Simulation summary

rev-vdW-DF2 on r²SCAN+rVV10 geometries predicts that one triplet O2 molecule in a-HfO2 (most favorable site in one cell, center to nearest glass atom 2.08 Å before insertion, shortest contact after insertion 2.29 Å for O–O) (remark: not checked against measurements; a learned potential made the glass; bonds of the glass change; the search can miss sites where the gas takes an electron or reacts; the gas is partly an ion, which semilocal DFT favours) has an incorporation energy E_inc (free-gas reference, negative means bound) of 1.12 eV.
r²SCAN ΔSCF on r²SCAN+rVV10 geometries gives a C atom (in a molecule with no bond to the surface; bonded to 3 H and C) of intact adsorbed EtOH on amorphous Si3N4 with 4.3 NH2 and 4.3 NH per nm² (coverage 0.86 per nm²) (remark: not checked against measurements; one small patch, and a learned potential made the glass; the surface is metastable, as it has a lower form) a C 1s CLS vs. C bonded to 3 H and C in gas-phase ethanol of -1.44 eV, an initial-state part of the C 1s shift (relative to C bonded to 3 H and C in gaseous EtOH) of -0.21 eV and a final-state (screening) part of the C 1s shift (relative to C bonded to 3 H and C in gaseous EtOH) of -1.23 eV.
ωB97M-V/C-PCM//B3LYP-D4 gives the scission of the Si-N bond of Si(OH)3-NH2 (a Si3N4 model cluster) by HF2⁻ in aqueous solution (1 additional explicit water molecule(s), etchant 1 mol/L, associative pathway) (remark: this method missed its lab check; with so few waters the separated reactants lie too high, so the etchant seems too reactive) a complexation free energy at 25 °C (reactant complex minus separated reactants) of 6.6 kJ mol⁻¹, a Gibbs energy of activation for TS1 measured from the separated reactants (Si-F formation and H transfer, 25 °C) of 52.9 kJ mol⁻¹, a G(first intermediate, adduct) − G(separated reactants) at 25 °C of 27.4 kJ mol⁻¹, a free energy of the second transition state (2 hydrogen transfers) with respect to the isolated reactants at 25 °C of 48.7 kJ mol⁻¹, a Gibbs energy ΔG of the 2nd intermediate (addition complex) relative to the infinitely separated reactants at 25 °C of -11.2 kJ mol⁻¹ and a ΔG‡ for Si-N bond cleavage via TS3 measured from the separated reactants at 25 °C of -5.7 kJ mol⁻¹.
rev-vdW-DF2 predicts that the reaction Ir(CH2CHCH2)3* → Ir(CH2CHCH2)2(CH2CCH2)* + H* on Ir(111) precovered with 5.6 NH per nm² (1.61 nm² cell) (remark: the layer has a lower arrangement that the search missed; the search may have missed a lower arrangement of the layer) has a C-H bond length in the transition state (breaking bond) of 1.56 angstrom, an imaginary frequency of the transition state (magnitude, rigid slab) of 658 1/cm, a net atomic Bader charges summed over the adsorbate in the transition state of -0.10 e and a ZPE correction to the forward barrier of -0.18 eV.